Calculations on InGa3P2Sb2 (space group Pm) with MACE-MPA-0 (machine-learned potential) yield a bulk modulus B of 54 GPa.
With RPBE, we obtain for In2AsSb (space group P-4m2) (at a pressure of 4.5 GPa) a lowest optical phonon frequency at Γ (imaginary shown as negative) of 33.36 cm^-1.
Calculations on PtNiGe2 (space group Pmc21) (+2.4% biaxial strain in the (001) plane) with DFT-PBE yield a cell volume per atom of 15.7 Å³/atom.
Calculations on MnFe2Ni9 (space group Cmmm) with MACE-MPA-0 (machine-learned potential) (remark: without LO-TO splitting) yield a top zone-centre optical mode of 274 cm^-1.
Calculations on Cu2CdPbO4 (space group P4mm) with r2SCAN+rVV10 (remark: doubtful) yield a maximum local spin moment of 0.186 μB.
With DFT-PBE, we obtain for RuIr (space group P-6m2) (remark: without LO-TO splitting) a top zone-centre optical mode of 219 cm^-1.
With DFT (LDA), we obtain for MgYAuCd (space group F-43m) (remark: doubtful: it includes the strain energy of another functional's geometry) an enthalpy of formation of -0.56 eV/atom.
Calculations on MgSnO3 (space group R32) (uniaxial [11-20] strain of +2.4%, laterally clamped) with DFT (LDA) yield an elastic strain energy of 5.640 meV/atom and a uniaxial stress σ (positive in tension) of 6.649 GPa.